{"formula": "h-BN", "sg": "#194", "case": "missing boron atom (VB), at the measured lattice, charge -1, spin 1, about D3h symmetry", "xc": "HSE", "net spin on all the B atoms [electrons]": 0.03, "net spin on all the N atoms [electrons]": 1.97}
{"formula": "α-quartz SiO2", "case": "vacancy–boron defect pair (VO–BSi), charge 0, spin 1/2, about C1 symmetry", "xc": "PBEsol on HSE06 geometries", "net spin on all the B atoms [electrons]": 0.02, "net spin on all the O atoms [electrons]": 0.28, "net spin on all the Si atoms [electrons]": 0.70}